DFT results

2nd TS of Ge-O scission in GeO2 wet etching (etchant HCl, water solvent, cluster model GeCl(OH)2-OGeH3), 3 further explicit waters, etchant at 1 mol/L, its parts already together, associative path; at this point: H transfer by ωB97M-V/SMD//B3LYP-D4 -> Ge-O Wiberg bond order (bond to the leaving group) 0.54, intrinsic atomic orbital charge on the central Ge 1.46 e, intrinsic atomic orbital charge on the leaving O -0.84 e
the aqueous cleavage of the Si-O bond of Si(OH)2-O in the ring Si(OH)2O(Si(OH)2O)3 (a cluster model of SiO2) by water (helped by H3PO4), 3 further explicit waters, etchant at 1 mol/L, associative path by B3LYP-D4/C-PCM (remark: this method missed its lab check) -> Gibbs energy rise at 25 °C (between the two points that set ωB97M-V's barrier) 95.4 kJ/mol